We ran r²SCAN on TiSiC2 (P3m1) and found that its mean atomic volume is 11.7 A^3/atom.
We ran PET-OMat-S (machine-learned potential) on Fe6Co (C2/m) (-1% uniaxial strain along [001]) and found that its E(ε) − E(0) is 0.878 meV atom⁻¹ and its uniaxial normal stress (compression negative) is -2.536 GPa.